First-principles data

- apatite-type Pb5(AsO4)3Cl: DFT-r2SCAN E_form -1.48 eV atom⁻¹
- C6H10Cl2N2 (C2/c, No. 15): r2SCAN+rVV10 absolute value of eQV_zz/h at the chlorine nucleus 6.39 MHz, highest Cl NQR frequency 3.29 MHz
- CsGdFeO3 (P21/m, No. 11): DFT-HSE06 computed minimum vertical gap between the valence and conduction bands 2.59 eV
- YInTe3 (Ama2, No. 40): r2SCAN+rVV10 number of 4d electrons per yttrium atom in filled states 1.8, number of 5s electrons per indium atom in filled states 1.1, DOS-weighted average of E − E_VBM over occupied In 5s states -5.89 eV, number of 5p electrons per indium atom in filled states 1.7, number of 5s electrons per tellurium atom in filled states 1.7, DOS-weighted average of E − E_VBM over occupied Te 5s states -10.52 eV
- Mg3RhAu (Cmcm, No. 63): DFT-r2SCAN shortest Mg–Rh bond length 2.68 Å, shortest Mg–Au bond length 2.71 Å
- CaYIr4 (F-43m, No. 216): DFT-r2SCAN total DOS at the Fermi energy calculated with SOC 0.91 per eV per atom, cohesive energy E_c including the spin-orbit interaction 6.01 eV atom⁻¹
- MgTiPd2Al2 (P-3m1): DFT-r2SCAN Drude plasma frequency 3.90 eV, r.m.s. Fermi speed 3.98 ×10⁵ m/s, interconnect figure of merit ρλ 14.0 ×10⁻¹⁶ Ω m², minimum plasma frequency 3.54 eV, maximum plasma frequency 4.53 eV, ρλ along the most favorable axis 11.0 ×10⁻¹⁶ Ω m²
- TmPdSn (P-62m): DFT-r2SCAN V_zz(Sn) 8.78 ×10²¹ V/m², asymmetry parameter of the electric field gradient at Sn 0.70
- MgH2 (Pnma, No. 62): DFT-r2SCAN mean Bader atomic volume of magnesium 5.4 Å3, mean Bader atomic volume of hydrogen 9.5 Å3
- CaFeGe2O6 (C2/c): r2SCAN+U ⟨q_Bader⟩(Ca) 1.64 e, ⟨q_Bader⟩(Fe) 1.52 e, ⟨q_Bader⟩(Ge) 2.44 e, ⟨q_Bader⟩(O) -1.34 e
- BaFe3(CO3)4 (R3, No. 146): r2SCAN+U shifted to the HSE06 gap real part of the refractive index at 589 nm with the electric field perpendicular to c 1.85, refractive index along the c axis at 589 nm 1.65
- Tb2O3 (C2/m): DFT-r2SCAN electron effective mass 1.20 m0
- CsNaTcF6 (P-31c, No. 163): DFT-r2SCAN E_form -2.81 eV atom⁻¹
- Na2InGaO4 (P2/m, No. 10): DFT-r2SCAN absolute value of eQV_zz/h at the gallium nucleus 11.6 MHz, highest Ga NQR frequency 6.08 MHz
- BaSr3Mg (C2/m, No. 12): DFT-r2SCAN product of resistivity and electron mean free path along the least favourable axis 62.1 ×10⁻¹⁶ Ω m², spin polarization of the current -6 %
- LaPd4GaAl2 (R-3m, No. 166): DFT-r2SCAN interband imaginary permittivity ε″ at 0.5 eV 105, interband imaginary permittivity ε″ at 0.75 eV 47, interband imaginary permittivity ε″ at 1 eV 31, interband imaginary permittivity ε″ at 1.25 eV 26, interband imaginary permittivity ε″ at 1.5 eV 17, interband imaginary permittivity ε″ at 2 eV 8.7
- MoPt3 (P4/mmm, No. 123): DFT-r2SCAN absorption cross section per particle volume (C_abs/V) for a small sphere immersed in water, 400 to 700 nm 9.2 μm²/μm³, absorption cross section per particle volume (C_abs/V) for a small sphere immersed in water, 700 to 1350 nm 2.7 μm²/μm³
- Cs3Ag2SrBr9 (P-3m1, No. 164): r2SCAN+rVV10 DOS at the Fermi level 0.30 per eV per atom
- GdUIr2 (P21/m): DFT-r2SCAN Fermi-level DOS projected onto Gd 5d orbitals (per eV per Gd atom) 0.45, Fermi-level DOS projected onto Gd 4f orbitals (per eV per Gd atom) 0.026, Fermi-level DOS projected onto U 6d orbitals (per eV per U atom) 0.48, Fermi-level DOS projected onto U 5f orbitals (per eV per U atom) 1.13, Fermi-level DOS projected onto Ir 5d orbitals (per eV per Ir atom) 0.14
- BaV2TeO8 (P21/c, No. 14): DFT-r2SCAN ⟨q_Bader⟩(Ba) 1.71 e, ⟨q_Bader⟩(V) 2.25 e, ⟨q_Bader⟩(Te) 2.50 e, ⟨q_Bader⟩(O) -1.09 e
- CaAu6Ga3 (P1): DFT-r2SCAN Drude plasma frequency 4.39 eV, r.m.s. Fermi speed 7.11 ×10⁵ m/s, interconnect figure of merit ρλ 19.3 ×10⁻¹⁶ Ω m², minimum plasma frequency 3.79 eV, maximum plasma frequency 4.88 eV, ρλ along the most favorable axis 16.3 ×10⁻¹⁶ Ω m²
- Na2PbAt4 (Cmmm, No. 65): r2SCAN+rVV10 electron density-of-states effective mass 0.63 m0, effective density of states for electrons at T = 300 K 1.3e+19 cm⁻³, energy difference between the first and second conduction bands 0.90 eV, effective mass of holes 1.1 m0, valence band DOS mass 2.3 m0, 300 K effective density of valence-band states N_V 8.8e+19 cm⁻³
- Zr3SnO4F6 (Fm-3m, No. 225): r2SCAN + SOC spin splitting of the valence band 0.00 meV, α (VB spin splitting) 0.00 eV Å, spin-orbit-induced spin splitting in the conduction band 0.00 meV, CB spin-splitting coefficient α 0.00 eV Å
- SrIrSn5 (P4/mmm, No. 123): DFT-r2SCAN lightness (L*) 81, CIELAB a* 1, color parameter b* -1, chroma C* 1
- Sr2In7Sn (P-4m2, No. 115): DFT-r2SCAN DOS at the Fermi level 0.25 per eV per atom
- ordered Ba1.5Ca1.5Ag2 (Amm2, No. 38): DFT-r2SCAN elastic constant C11 32.9 GPa, elastic constant C12 21.3 GPa, elastic constant C13 22.6 GPa, elastic constant C22 40.6 GPa, elastic constant C23 13.9 GPa, elastic constant C33 32.3 GPa
- Rb2AgLuF6 (I4/m, No. 87): DFT-r2SCAN m_h* (ab plane) 3.1 m0, m_h* (∥ c) 25 m0
- Sr3LaAl3TaO12 (Cmmm, No. 65): DFT-r2SCAN number of 5d electrons per tantalum atom in filled states 2.4, DOS-weighted average of E − E_F over occupied Ta 5d states -4.20 eV, number of 2p electrons per oxygen atom in filled states 5.1, DOS-weighted average of E − E_F over occupied O 2p states -2.28 eV
- WMo3Se4S4 (P3m1, No. 156): DFT-HSE06 computed band gap 0.90 eV
- Hf4CN2 (C2/m, No. 12): DFT-r2SCAN elastic constant C11 412 GPa, elastic constant C12 93.0 GPa, elastic constant C13 151 GPa, elastic constant C22 446 GPa, elastic constant C23 128 GPa, elastic constant C33 383 GPa
- MgZrAgSn (Pmmm, No. 47): DFT-r2SCAN shortest Mg–Ag bond length 2.97 Å, shortest Zr–Sn bond length 2.97 Å
- Ca3Ce2PuP6 (C2/m, No. 12): DFT-r2SCAN E_form -1.48 eV atom⁻¹